We ran r2SCAN+U on Li₄CrF₆ (P2₁/c, monoclinic) and found that its NN Li–F separation is 1.88 angstrom and its NN Cr–F separation is 2.00 angstrom. When RbCrVI6 (P312) is calculated with r2SCAN+U+rVV10, the NN Cr–I separation is 2.76 angstrom, the NN V–I separation is 2.84 angstrom and the NN Rb–I separation is 3.58 angstrom. When Ni₂RhSb (P4/mmm, tetragonal) is calculated with r2SCAN, the NN Ni–Rh separation is 2.67 angstrom and the NN Ni–Sb separation is 2.67 angstrom. We ran r2SCAN on RbTi₂SbO₆ (C2/c, monoclinic) and found that its NN Ti–O separation is 1.75 angstrom, its NN Sb–O separation is 1.98 angstrom and its NN Rb–O separation is 2.74 angstrom. We ran r2SCAN+rVV10 on RbCuAuBr₆ (P1, triclinic) and found that its NN Cu–Br separation is 2.35 angstrom, its NN Au–Br separation is 2.42 angstrom and its NN Rb–Br separation is 3.43 angstrom. When Ag₂VF₆ (P2₁/c, monoclinic) is calculated with r2SCAN+U, the NN V–F separation is 1.80 angstrom and the NN Ag–F separation is 2.43 angstrom. We ran r2SCAN+rVV10 on Ag₂SBr₂ (C2/m, monoclinic) and found that its smallest sulfur–sulfur separation d_min is 1.94 angstrom, its NN Ag–S separation is 2.57 angstrom and its NN Ag–Br separation is 2.75 angstrom. We ran r2SCAN on Sm2ThS5 (Pnma) and found that its NN Th–S separation is 2.72 angstrom and its NN Sm–S separation is 2.84 angstrom.